r²SCAN gives Ca<sub>2</sub>MgNi<sub>2</sub>(100) surface (space group Immm, No. 71) (10.3 Å thin film) a mean nearest-neighbour distance of 2.606 Å, an extent of the slab's atomic coordinates along the surface normal of 8.459 Å and a shortest nearest-neighbor distance of 2.291 Å.
r²SCAN gives Ti<sub>2</sub>Al(010) surface (space group Pnma, No. 62) (9.0 Å thin film) a mean nearest-neighbour distance of 2.764 Å, an extent of the slab's atomic coordinates along the surface normal of 6.835 Å and a shortest nearest-neighbor distance of 2.759 Å.